DFT results

rev-vdW-DF2 with spin-orbit coupling predicts that a 7-layer stack of H-MoTe2 in AbA BcB CaC AbA BcB CaC AbA stacking (sites lettered from the bottom, anions in capitals) (remark: not checked against measurements) has a valence band maximum at the K point with respect to the top-surface vacuum level of -4.956 eV, a layer-resolved VBM weight (layer 1, numbered bottom to top) of 0.00 %, a layer-resolved VBM weight (layer 2, numbered bottom to top) of 0.00 %, a layer-resolved VBM weight (layer 3, numbered bottom to top) of 0.00 %, a layer-resolved VBM weight (layer 4, numbered bottom to top) of 0.00 % and a layer-resolved VBM weight (layer 5, numbered bottom to top) of 0.00 %.
DFT (LDA) predicts that a 4-layer MoS2 nanosheet with AbA–BcB–CbC–AcA interlayer registry (stacking sequence read from the bottom up, capital letters denote anions) (remark: not checked against measurements) has a valence-band maximum (VBM) vs. vacuum above the slab of -5.385 eV and an E_CBM w.r.t. the vacuum above the top surface of -4.524 eV.